DFT results

- amorphous SiO2 with a surface OH concentration of 4.1 × 10¹⁴ cm⁻², etch step (*O)3SiF + CF2(g) → (*O)2SiF-CF2-*O (CF2 inserting into the Si-O back bond), at a site with one Si that starts bonded to F at 1.56, O at 1.61, O at 1.62 and O at 1.63 Å, whose 1.61 Å bond breaks, 1.45 nm² cell: r²SCAN+rVV10 (remark: one patch of a glass that a learned potential made; one site of one small amorphous model; the surface is metastable, as it has a lower form; charges from the smooth valence density) Bader charge of the reacting Si atom at the transition state 3.22 e, Bader charge of the reacting O atom at the transition state -1.47 e, Bader charge of the reacting C atom at the transition state 1.21 e